According to rev-vdW-DF2, the bond-breaking step MoO₂I* → MoOI* + O* on oxygen-precovered molybdenum (110), 6.2 O nm⁻² (cell cross-section 1.12 nm^2) (remark: this method missed its lab check on clean surfaces' barriers; the layer rearranges into a higher form than its reference, and a lower one may exist) has an activation barrier from the adsorbed reactant of 0.33 eV and a reverse activation barrier from the separately adsorbed products of 1.00 eV.
According to rev-vdW-DF2, the reaction WO(C2H5)Cl3* → WOCl3* + C2H5* on W(110) (remark: this method missed its lab check; a lower path, on which other bonds change too, may exist; only an estimate, as no saddle converged) has an activation barrier from the adsorbed reactant of 1.02 eV.
According to optB88-vdW//rev-vdW-DF2, the reaction Ru(EtCp)(dmpd)* → Ru(EtCp)* + dmpd* on Ru(0001) precovered with 0.6 dmpd per nm² (1.59 nm² cell, dmpd: 2,4-dimethylpentadienyl) (remark: the same calculation in rev-vdW-DF2 missed its lab check on clean surfaces' barriers; the path may rise further; only an estimate, as no saddle converged; further bonds break past the saddle) has an activation barrier from the adsorbed reactant of 1.01 eV.
According to rev-vdW-DF2, splitting of cyclo[CH(SiH)CHCHCHCH]* into cyclopentadienyl* and SiH* on C54-type TiSi₂(111) with Si termination (remark: this method missed its lab check) has an activation barrier from the adsorbed reactant of 0.54 eV.